Q: What does DFT (r2SCAN) give for In2WO6 [I-42m]?
A: The volumetric mass density is 7.221 g/cm3, the mean nearest-neighbour (NN) spacing is 1.965 angstrom, the unit cell dimension a is 3.979 angstrom, the lattice parameter c is 14.80 angstrom and the mean bond length between the W site and its 4 nearest neighbours is 1.785 angstrom.